DFT results

Task: estimate the DFT (r2SCAN) result for LaTaN2O (space group Fmm2, no. 42).
Answer: a-axis length 7.899 angstrom, lattice parameter b 8.223 angstrom and c-axis lattice parameter 8.145 angstrom

Q: What does hybrid DFT (HSE06) give for Nb2CoRh (space group C2/m, no. 12) (remark: doubtful: it includes the strain energy of another functional's geometry)?
A: The E_form is -0.10 eV atom⁻¹.

Q: What does HSEsol give for a neutral P vacancy (next to 4 In) in In3GaP3As (space group P3m1) (32-atom cell) (remark: doubtful)?
A: The total spin moment per cell is 0.500 Bohr magnetons and the maximum local spin moment is 0.056 Bohr magnetons.

Q: What does DFT (r2SCAN) give for Ga4Al3As4Sb3 (space group P1, no. 1)?
A: The calculated maximum bandgap in the neighbourhood of the Fermi energy is 0.826 eV and the calculated energy of the lowest unoccupied state relative to the highest occupied state is 0.826 eV.